* monoclinic ZrO2 (P21/c), Ti on Zr's site, charge -1, spin 1/2, about C1 symmetry, nucleus: Zr with 7 O at 2.06 to 2.29 Å, 3.43 Å from the atom with the most spin: HSE (remark: hardly checked against measurements for such a metal; the isotropic part is numerically unsure by about 3 MHz; the isotropic part lacks core polarization) ⁹¹Zr isotropic hyperfine coupling constant -4.23 MHz
* HfZrO4 (Pc), S on O's site, polar orthorhombic phase, Hf and Zr in alternate (001) planes, charge -1, spin 1/2, on the O site with 1 Hf and 2 Zr at a mean 2.11 Å, about C1 symmetry, nucleus: Zr with 7 O at 2.01 to 2.34 Å, 3.83 Å from the atom with the most spin: HSE (remark: hardly checked against measurements for such a metal; much of the isotropic part may be the PAW potential's error; the isotropic part is numerically unsure by about 3 MHz; the orbital term is left out, and may be large; the isotropic part lacks core polarization) ⁹¹Zr isotropic hyperfine coupling constant 5.05 MHz